Computed values

an extra S atom at the dangling bond of a C atom bound to three Si atoms near the interface of SiO2 on the (0001) and (000-1) faces of 4H-SiC (0.9 Å inside 4H-SiC from interface 2, SiO2/4H-SiC on the (000-1) C face) was studied in HISS (remark: one site in one model; shallow levels aren't counted; a lower structure may be missing; its depth differs with its charge), where its stable charge state in the p-type limit (EF at the top of the 4H-SiC valence band) equals 1 e and its stable defect charge in the n-type limit (EF = E_CBM) of 4H-SiC equals -1 e. Within HSE, O_i near the Al2O3/4H-SiC(0001) interface (0.4 Å into the amorphous Al2O3 from interface 2, the C face, (000-1), of 4H-SiC against Al2O3, bonded to 3 Si at charge +2, bonded to 2 Al + 1 C at charge -2) (remark: one site in one model; shallow levels aren't counted; includes a wider rearrangement of the stack; the defect moves or rebonds away from this site; its depth differs with its charge) is found to have a stable charge state in the p-type limit (EF at the top of the 4H-SiC valence band) of 2 e and a stable defect charge in the n-type limit (EF = E_CBM) of 4H-SiC of -2 e.